Computed values

Crystal, Space group, Method, Result
In7Sn5, Pmm2, r²SCAN, bandgap calculated with spin–orbit coupling (SOC) 0.00 eV
Cu2InGaS4, I-4, r²SCAN shifted to the HSE06 gap, theoretical absorption edge offset above Eg 0.05 eV; threshold energy for direct absorption of 10 per micrometer 2.88 eV; direct optical absorption coefficient α at λ = 589 nm 4.9 per μm; photovoltaic efficiency limit of a 0.5 μm film from direct optical transitions 27.6 %
Am2SiO4(CO3), P-1, r²SCAN, net spin moment 1.09 μB/atom
CaCuAs, P6_3/mmc, r²SCAN, bulk modulus divided by modulus of rigidity 1.43; longitudinal sound velocity vL 5.24 km s⁻¹; vt 3.15 km s⁻¹; vm 3.49 km s⁻¹; Debye temperature 384 K; minimum phonon thermal conductivity 0.88 W/m·K